## tungstenite (tungsten(IV) sulfide) (P6<sub>3</sub>/mmc)
GW (G0W0@PBE) results
calculated VBM–CBM gap: 1.4 eV
experimental value: band gap = 1.4 eV (indirect, bulk)

## Sn<sub>2</sub>GeSiO<sub>8</sub> (P2/m)
revPBE+D3(BJ) results
remark: without LO-TO splitting
highest-frequency Γ mode without LO–TO splitting: 840 cm^-1

## elpasolite (dipotassium sodium aluminum hexafluoride), biaxially strained by -1.5% in the (111) plane
DFT (LDA) results
energy relative to the unstrained structure: 2.181 meV/atom
average in-plane stress (tensile positive): -1.942 GPa

## VNb<sub>2</sub>TaO<sub>10</sub> (Pm), pressurized to 4.5 GPa
DFT-r2SCAN results
longest Ta bond length in the first coordination shell: 2.159 Å
relative change in volume ΔV/V<sub>0</sub>: -7.328 %

## TiBaTe<sub>2</sub>H<sub>2</sub> (Pmm2), biaxially strained by +0.75% in the (100) plane
DFT-PBE results
calculated minimum direct energy gap: 0.224 eV

## ZrHfCo<sub>4</sub>Si<sub>4</sub> (Cmmm)
PET-OMat-S (machine-learned potential) results
bulk modulus B: 180 GPa

## SnSiO4 (Pmmm), at 10 GPa
DFT-r2SCAN results
lattice parameter a: 2.925 Å
lattice parameter b: 6.256 Å
c-axis lattice parameter: 6.366 Å
crystallographic density D<sub>x</sub>: 6.009 g cm⁻³
nearest-neighbor distance averaged over all atoms: 1.850 Å
shortest bond length from Si to its first coordination sphere: 1.740 Å

## rh-diindium trioxide
mBJ results
average electron effective mass: 0.28 m₀
experimental value: In2O3 (Ia-3): electron mass = 0.3 m_e (density-of-states)

## GeSiN2O (P21), +2.25% biaxial strain in the (100) plane, other dimensions held
DFT-PBE results
nearest-neighbor distance averaged over all atoms: 1.719 Å
shortest bond length from Si to its first coordination sphere: 1.645 Å
longest Si bond length in the first coordination shell: 1.761 Å

## MoSSe (P3m1)
GFN1-xTB (tight binding) results
remark: doubtful: it relaxed to a cell whose proportions differ from the given one's by over 8%
volume: 19 Å³ per atom

## Cd<sub>2</sub>SSe (R-3m)
rev-vdW-DF2 results
remark: doubtful
D(E) averaged from about 0.2 eV below to about 0.2 eV above E<sub>F</sub>: 0.127 states/eV per atom

## Zn6SSe3Te2 (P3m1)
HSE06@PBE results
calculated minimum direct energy gap: 1.115 eV

## Al<sub>2</sub>Ga<sub>3</sub>As<sub>5</sub> (R3m)
DFT-r2SCAN results
calculated VBM–CBM gap: 1.3 eV
experimental value: Al0.40Ga0.60As (alloy, F-43m): band gap = 1.92 eV (film, 296 K, band-edge photoluminescence peak energy, composition by AES)

## NiRu<sub>3</sub>Si<sub>4</sub> (Pm), biaxially strained by -2.4% in the (100) plane
DFT-PBEsol results
lattice parameter a: 5.750 Å
lattice parameter b: 2.882 Å
c-axis lattice parameter: 6.087 Å
crystallographic density D<sub>x</sub>: 7.808 g cm⁻³
nearest-neighbor distance averaged over all atoms: 2.371 Å
shortest bond length from Ru to its first coordination sphere: 2.376 Å

## BiAl10InBa10 (Pmm2)
r²SCAN+SOC results
D(E) averaged from about 0.4 eV below to about 0.4 eV above E<sub>F</sub>: 0.453 states/eV per atom

## TaNb<sub>2</sub>VO<sub>8</sub> (P2/m), uniaxial [100] strain of -1%
DFT-PBE results
remark: doubtful
total magnetic moment per atom: 0.2 μ_B/atom

## CuInGeSe4 (I-4), +2% biaxial strain in the (001) plane
DFT-PBEsol results
volume: 25 Å³ per atom

## AlGaInN<sub>3</sub> (P3m1), biaxially strained by +0.75% in the (11-20) plane
DFT-PBE results
energy relative to the unstrained structure: 1.531 meV/atom
average in-plane stress (tensile positive): 3.256 GPa

## Mg3Mn20B6 (Fm-3m)
DFT-PBE results
volume: 11 Å³ per atom

## L10 PdCo, biaxially strained by +2% in the (001) plane
DFT (LDA) results
D(E) averaged from about 0.2 eV below to about 0.2 eV above E<sub>F</sub>: 1.403 states/eV per atom
⟨v<sub>F</sub>⟩: 2.956 10⁵ m/s
near-E<sub>F</sub> spin polarization: -79.81 %
largest local spin magnetic moment μ<sub>spin</sub>: 1.936 Bohr magnetons
experimental value: unstrained PdCo (phase not stated): ordered moment = 2 μB (for Co, neutron diffraction)

## 3C-carborundum
PBE0 results
calculated VBM–CBM gap: 3.0 eV
experimental value: band gap = 2.2 eV (3C, bulk)

## Ni<sub>4</sub>SiGe<sub>3</sub> (Pmn2<sub>1</sub>), uniaxial [001] strain of +2%
vdW-DF-cx results
D(E) averaged from about 0.4 eV below to about 0.4 eV above E<sub>F</sub>: 0.299 states/eV per atom

## SiGe<sub>2</sub>N<sub>4</sub> (P2<sub>1</sub>/m), biaxially strained by +1% in the (001) plane
DFT (LDA) results
energy relative to the unstrained structure: 2.796 meV/atom
average in-plane stress (tensile positive): 3.939 GPa

## RuZrN<sub>2</sub> (R-3m)
SevenNet-0+D3(BJ) (machine-learned potential) results
remark: without LO-TO splitting
highest-frequency Γ mode without LO–TO splitting: 381 cm^-1